Computed values

According to PBEsol at r2SCAN's lattice, a substitutional B impurity at the Si site next to a Cu interstitial defect in α-quartz silicon dioxide (C1-symmetric defect with net charge +1) has a mean distance from B to 2 O neighbours (for the defect's B) of 1.407 Å.
At the LAK on r2SCAN geometries level, a Zn atom (bonded to 4 O; 3.63 Å from the defect) at interstitial H (charge -1; as a hydroxyl; nearest metals Zn at 2.4 Å, Zn at 2.5 Å, In at 2.6 Å, Zn at 2.7 Å and In at 2.9 Å) in a-InZnO (In:Zn = 1:5) (remark: such values missed their lab check; a learned potential made the glass; it may ionize in a larger cell; metals trap two of the electrons, and in HSE06 such forms are almost never as stable as charge +1) shows a quadrupole coupling C_Q of ⁶⁷Zn of -19.6 MHz.
According to LC-ωPBE-D3(BJ)/SMD//B3LYP-D4, the aqueous reaction Si(NH2)2F-NHSiH3 + HF2⁻ (Si–N scission, SiN_x cluster model) (2 additional H2O treated explicitly, etchant at 1 mol dm⁻³, associative route as a second alternative to the lowest found) (remark: this method missed its lab check; ωB97M-V's Si-N barriers are far below those from measured etch rates) has a Gibbs energy barrier at 25 °C (largest rise from the reactants or any minimum reached first) of 62.9 kJ/mol.
At the PBE0-D3(BJ) level, the gas-phase reaction Bi(NEt2)3 + H2O → Bi(NEt2)2(OH) + HNEt2 shows a magnitude of the transition state's imaginary frequency of 876 cm-1, a O-H distance in the transition state (breaking bond) of 1.274 Å, a Bi-N distance in the transition state (breaking bond) of 2.303 Å, a N-H distance in the transition state (forming bond) of 1.218 Å and a Bi-O distance in the transition state (forming bond) of 2.603 Å.
According to DFT-r2SCAN, a substitutional Si impurity at the In site next to a missing O atom in bixbyite indium sesquioxide (Ia-3) (net charge +3, at the In lattice position having 6 O atoms 2.13 to 2.23 Å away) has a Bader charge of O (one atom 1.4 Å from the defect's centre) of -1.49 e, a Bader charge of O (one atom 1.7 Å from the defect's centre) of -1.48 e, a Bader charge of O (one atom 1.9 Å from the defect's centre) of -1.46 e, a Bader charge of In (mean over 3 atoms 2.7 Å from the defect's centre) of 1.88 e, a Bader charge of O (one atom 2.8 Å from the defect's centre) of -1.50 e and a Bader charge of O (mean over 2 atoms 3.1 Å from the defect's centre) of -1.25 e.
According to DFT-PBEsol, cubic magnesium metal (Im-3m) (remark: not checked against measurements; the lattice has imaginary phonons at 295 K in one or more functionals) has a Fermi surface area summed over both spins of 36.5 Å⁻², a mean Fermi velocity of 12.5 ×10⁵ m/s and a density of states at the Fermi level of 0.422 states/(eV atom).
At the DFT-r2SCAN level, interstitially dissolved C at the [1-10] symmetric tilt Σ3 (112) grain boundary in CsCl-type RuAl (A = 0.87 nm² per solute) (remark: not checked against measurements; the host has moments that may be an artifact) shows a Rice-Wang change in the work of separation per solute atom (negative if embrittling) (solute at its most stable site on either fracture surface) of -0.25 eV, a change in the work of separation per area (solute at its most stable site on either fracture surface) of -0.05 J/m² and a free-surface segregation energy from an interstitial site in bulk RuAl (negative if bound) (solute at its most stable site on either fracture surface) of -1.64 eV.
According to DD-PBE0 on HSE06 geometries, a substitutional Y impurity at the Si site in 4H-silicon carbide (4H polytype, charge 0, spin 1/2, on the quasi-cubic site of Si, about Cs symmetry, nucleus: Si with 4 C at 1.87 to 1.89 Å, 4.46 Å from the atom with the most spin, mean of 2 alike) has a net spin on the atom (in its Voronoi cell) of 0.011 electrons.
According to harmonic transition-state theory on RPBE//rev-vdW-DF2, splitting of chemisorbed C2H2 into adsorbed CHC and a hydrogen adatom on Si-terminated TaSi2(10-12) has a log10 of the forward rate constant in s⁻¹ (200 °C) of 3.6, a log10 of the forward rate constant in s⁻¹ (300 °C) of 5.3, a log10 of the forward rate constant in s⁻¹ (400 °C) of 6.4, a log10 of the backward rate constant in s⁻¹ (300 °C, per site at unit coverages) of 4.9 and a log10 of the reaction probability per collision from the gas (300 °C) of 0.0.
According to harmonic transition-state theory on r2SCAN+rVV10//rev-vdW-DF2, the reaction TiBr2* + H* → TiBr* + HBr* on Si-terminated C54-TiSi2(111) (remark: the same calculation in rev-vdW-DF2 missed its lab check on barriers) has a log10 of the forward rate constant in s⁻¹ (200 °C, per site at unit coverages) of -2.7, a log10 of the forward rate constant in s⁻¹ (300 °C, per site at unit coverages) of 0.1, a log10 of the forward rate constant in s⁻¹ (400 °C, per site at unit coverages) of 2.0 and a log10 of the backward rate constant in s⁻¹ (300 °C, per site at unit coverages) of 11.7.
According to DFT-r2SCAN, the In-Pt complex formed by replacing two Cu atoms with one In and one Pt in cubic copper (Fm-3m) (supercell size: 108 sites) has a In-Pt distance (in the most stable configuration found) of 2.66 Å.
At the LAK on r2SCAN geometries level, the 36 Ga atoms in amorphous InGaZnO_x (In/Ga/Zn molar ratio 1/2/1) (melt-quench model no. 4, without defects) (remark: such values missed their lab check; a learned potential made the glass) shows a mean size of the quadrupole coupling C_Q of ⁷¹Ga (over all) of 16.1 MHz, a mean size of the quadrupole coupling C_Q of ⁷¹Ga (over the 25 bonded to 4 O) of 16.1 MHz and a mean size of the quadrupole coupling C_Q of ⁷¹Ga (over the 11 bonded to 5 O) of 16.0 MHz.
According to rev-vdW-DF2//r2SCAN+rVV10, the reaction Si-H* + EtOH → Si-OEt* + H2 (EtOH = ethanol) on Si(100)-(2×1):H with one H per dimer atom (lateral cell area: 1.18 nm²) (remark: not checked against measurements) has a reaction energy (from the separated reactants to the adsorbed products) of -0.87 eV, a reaction energy (from the separated reactants to the separated products) of -0.81 eV and a desorption energy of the gaseous product of 0.06 eV.
At the rev-vdW-DF2//r2SCAN+rVV10 level, HfCl4 adsorbed on a full inhibitor layer of p-toluidine (bound by toluidine → C7H8N* + ½ H2; 2.0 per nm²) on pristine W(110) (lateral cell area: 1.48 nm²) (remark: not checked against measurements) shows a molecular adsorption energy (negative if bound) of -1.16 eV.
At the r2SCAN+rVV10//rev-vdW-DF2 level, SiCl4 adsorbed on Si-terminated NiSi2(111) precovered with 2.6 Me-amd per nm² (1.54 nm² cell, Me-amd: N,N'-dimethylacetamidinate) (remark: the same calculation in rev-vdW-DF2 missed its lab check on clean surfaces; the clean surface's cell may differ in width) shows a change in adsorption energy from the clean surface (positive if weaker) of 0.01 eV.
According to RPBE//rev-vdW-DF2, BH overlayer on Co(0001) (simulation cell of 0.85 nm² in the surface plane) (remark: not checked against measurements) has a mean formation energy per adsorbate (1.2 per nm², against BH3(g) and H2(g)) of -0.86 eV, a mean formation energy per adsorbate (4.7 per nm², against BH3(g) and H2(g)) of -1.17 eV, a mean formation energy per adsorbate (7.1 per nm², against BH3(g) and H2(g)) of -1.18 eV, a mean formation energy per adsorbate (11.8 per nm², against BH3(g) and H2(g)) of -1.06 eV, a mean formation energy per adsorbate (14.1 per nm², against BH3(g) and H2(g)) of -1.06 eV and a mean formation energy per adsorbate (18.8 per nm², against BH3(g) and H2(g)) of -0.99 eV.